Calculated properties

LDA run on Mg4Ag4SbAs3 (space group P-43m) (remark: doubtful: it includes the strain energy of another functional's geometry) finished: excess enthalpy over a mechanical mixture of F-43m MgAgSb and F-43m MgAgAs = 11.84 meV/atom